DFT results

crystal	case	theory	remark	result
amorphous SiO2 on amorphous InGaZnO4 (model 2)	In atom (bonded to 5 O at 2.05 to 2.23 Å and 1 F at 2.20 Å; bonded to the added F; 2.6 Å into the amorphous InGaZnO4 from the interface) at an O vacancy with added F (charge +1; 3.5 Å into the amorphous InGaZnO4 from the interface) in a stack	PBEsol ΔSCF on HSE06 geometries	atoms' shifts narrowly missed their lab check; one small model of the interface	change in the same atom's In 3d binding energy on introducing the defect 0.62 eV; In 3d chemical shift due to initial-state effects, relative to the same atom in the defect-free system 0.61 eV; final-state term of ΔE_B(In 3d) relative to the same atom in the defect-free model 0.01 eV
amorphous In-Ga oxide (In:Ga = 2:1)	In atom (with a share of the trapped electrons; neighbours O at 2.16, 2.18, 2.25, 2.39 and 2.46 Å; nearest metal In at 2.81 Å; 3.01 Å from the defect) at interstitial H (charge -1; as a hydroxyl; nearest metals Ga at 2.4 Å, In at 2.5 Å, In at 2.6 Å, In at 2.6 Å and In at 2.9 Å)	r2SCAN ΔSCF	not checked against measurements; a learned potential made the glass; it may ionize in a larger cell; metals trap two of the electrons, and in HSE06 such forms are almost never as stable as charge +1; without the cell's charged background, about 0.2 eV higher per unit of positive charge	indium 3d core-level binding energy minus its mean value in the film without defects -0.34 eV
amorphous InGaZnO_x (In/Ga/Zn molar ratio 5/1/6)	In atom (neighbours O at 2.11, 2.16, 2.17 and 2.21 Å; H at 1.77 Å; nearest metal Zn at 2.98 Å; 1.77 Å from the defect) at an O vacancy holding two H (charge 0; as two H on metals; the missing O was bonded to 1 In and 2 Zn; nearest metals Zn at 1.9 Å, In at 2.1 Å, Zn at 2.1 Å, Zn at 2.8 Å and Zn at 3.0 Å)	HSE06 ΔSCF on r2SCAN geometries	not checked against measurements; a learned potential made the glass; includes a lasting rearrangement of the glass	indium 3d core-level binding energy minus its mean value in the film without defects -0.04 eV
amorphous InGaZnO_x (In/Ga/Zn molar ratio 1/4/1)	In atom (with a share of the trapped electrons; neighbours O at 2.14, 2.23, 2.35 and 2.62 Å; nearest metal Zn at 2.90 Å; 4.02 Å from the defect) at interstitial H (charge -1; as a hydroxyl; nearest metals Zn at 2.4 Å, Ga at 2.5 Å, In at 2.6 Å, Zn at 2.7 Å and Zn at 2.7 Å)	HSE06 ΔSCF on r2SCAN geometries	not checked against measurements; a learned potential made the glass; it may ionize in a larger cell; metals trap two of the electrons, and in HSE06 such forms are almost never as stable as charge +1; without the cell's charged background, about 0.2 eV higher per unit of positive charge	indium 3d core-level binding energy minus its mean value in the film without defects -0.93 eV
amorphous InGaZnO_x (In/Ga/Zn molar ratio 3/1/1)	metal with a share of the trapped electrons at interstitial H (charge -1; with two electrons trapped on metals)	HSE06 ΔSCF on r2SCAN geometries	not checked against measurements; a learned potential made the glass; without the cell's charged background, about 0.2 eV higher per unit of positive charge; most sites may ionize in a larger cell; some sites aren't minima in HSE06; most sites include a lasting rearrangement of the glass; most sites are probably less stable than at charge +1	In 3d XPS binding-energy shift from the element's average in the defect-free film (mean over 38 In-occupied sites) -0.42 eV; lowest In 3d chemical shift from the mean indium binding energy in the defect-free film (38 sites where the atom is indium) -1.24 eV; In 3d core-level binding energy shift relative to the In average in the defect-free film (maximum over 38 sites where the atom is In) 0.10 eV; site-averaged In 3d CLS in 3-fold oxygen coordination (13 sites, site BE minus mean In BE in the defect-free film) -0.37 eV; site-averaged In 3d CLS in 4-fold oxygen coordination (16 sites, site BE minus mean In BE in the defect-free film) -0.51 eV; site-averaged In 3d CLS in 5-fold oxygen coordination (9 sites, site BE minus mean In BE in the defect-free film) -0.36 eV